First-principles data

r2SCAN ΔSCF on r2SCAN+rVV10 geometries run on clean Co(0001), surface Co atom (bonded to H and 9 Co; level with the adsorbate-free surface's top heavy atom; one of 2 alike) beside reacted SiH3Cl (split into ClH2Si (on Co) and H (on Co)), surface coverage 1.19 nm⁻² (remark: its lab check passed, but had no case like this; other products may be lower; about the mean of a spin-split line) finished: ΔE_B(Co 2p3/2) relative to the substrate line = -0.03 eV, Co 2p3/2 initial-state shift vs. the substrate line = -0.05 eV, final-state (screening) contribution to the Co 2p3/2 binding energy shift from the substrate line = 0.02 eV